| crystal | case | functional | remark | result |
|---|---|---|---|---|
| HfO₂(001) (monoclinic, clean surface) | In atom (bonded to 3 C, and to O of the surface) of intact adsorbed InMe3, adsorbed at a surface density of 0.95 × 10¹⁴ per cm² | PBEsol ΔSCF on r2SCAN+rVV10 geometries | not checked against measurements; the surface is metastable, as it has a lower form | In 3d5/2 CLS w.r.t. In bound to 3 C in gaseous Me3In -0.38 eV |
| bare InP(110) | surface In atom (bonded to 3 P, and to N of the adsorbate; 0.3 Å below the adsorbate-free surface's top heavy atom) beside intact adsorbed HfCp(NMe2)3, coverage 0.68 per nm² | HSE06 ΔSCF on r2SCAN+rVV10 geometries | its lab check passed, but had no case like this | binding energy offset of the indium 3d5/2 photoemission peak from the substrate's own peak -0.08 eV |
| bixbyite-phase In₂O₃(111) after hydroxylation, with 3.4 OH/nm² in bridging positions | surface In atom (bonded to 5 O; 1.5 Å below the adsorbate-free surface's top heavy atom) beside the adsorbed product of the step O-H* + GaMe3 → O-GaMe2* + CH4, adsorbed at a surface density of 0.56 × 10¹⁴ per cm² | HSE06 ΔSCF on r2SCAN+rVV10 geometries | its lab check passed, but had no case like this; the product may have lower forms | binding energy offset of the indium 3d5/2 photoemission peak from the substrate's own peak 0.55 eV |
| clean cubic TaN(100) in a distorted geometry | In atom (bonded to 3 C, and to N of the surface) of intact adsorbed InMe3, adsorbed at a surface density of 0.65 × 10¹⁴ per cm² | r2SCAN ΔSCF on r2SCAN+rVV10 geometries | not checked against measurements; the thin slab distorts; the surface is metastable, as it has a lower form; the slab is probably too thin, so it may be 0.4 eV off; at best metastable, as a reacted form is lower | work-function-corrected In 3d5/2 core-level shift relative to In bonded to 3 C in gaseous InMe3 (adsorbate-free surface Φ added) -2.03 eV; initial-state part of the In 3d5/2 shift (relative to In bonded to 3 C in gaseous InMe3, after adding the adsorbate-free surface's work function) 0.33 eV; final-state (screening) part of the In 3d5/2 shift (relative to In bonded to 3 C in gaseous InMe3, after adding the adsorbate-free surface's work function) -2.36 eV |